Simulation summary

formula; space group; case; theory; remark; result
In-Ga-Zn oxide (amorphous, 1:3:2 metal atomic ratio); -; "O vacancy (charge +1; the missing O was bonded to 2 Ga and 1 Zn; nearest metals Ga at 1.7 Å, Ga at 1.7 Å, Zn at 2.6 Å, Ga at 3.3 Å and Zn at 3.5 Å)"; LAK on r2SCAN geometries; "not checked against measurements; a learned potential made the glass; this form is never the stable one in HSE06"; "rms width of the whole ESR spectrum from In, Ga and H hyperfine coupling 84.9 mT; rms width of the whole ESR spectrum from In, Ga and H hyperfine coupling with the dominant nucleus omitted 16.0 mT; normalized participation ratio of the spin density (~170-atom cell) 0.038"
amorphous In₂O₃; -; O atom (neighbours In at 2.11 Å (which has 6 O), In at 2.11 Å (6 O), In at 2.16 Å (6 O), In at 2.35 Å (6 O)), defect-free quenched configuration #4, spectral broadening 1 eV, measured ZnO peak used as the energy calibration standard; r2SCAN with half a core hole; "such values missed their lab check; a learned potential made the glass"; "photon energy at which the O K-edge absorption cross section first reaches 0.25 Mb 531.73 eV; O K-edge XAS centroid (528–548 eV) 538.17 eV; O K-edge XANES peak energy (peak 1 of 3) 533.9 eV; position of the 2nd of 3 oxygen K-edge absorption peaks 538.5 eV; energy position of peak 3 of 3 in the O K-edge absorption spectrum 540.0 eV"
rutile TiO₂; #136; oxygen-site fluorine (F_O); r2SCAN; -; "closest fluorine–titanium distance, charge state 0 2.09 Å; F dopant offset from the lattice site at q = 0 0.03 Å"
V_O near the Al₂O₃/GaAs(001) interface (Ga-terminated GaAs); -; 0.1 Å into the amorphous Al2O3 from interface 1, the upper cation-terminated (001) face of GaAs against Al2O3, total charge 0, reaction: the O vacancy + H2 → 2 H on its cations; r2SCAN+rVV10; "one path at one site in one model; not checked against measurements"; "energy of the reaction-path starting point relative to the neutral site and H₂ at infinite separation 0.43 eV; apparent activation energy relative to the separated neutral site and gas-phase H₂ 0.72 eV; formation energy of the final state from the neutral site and gas-phase H₂ -0.64 eV"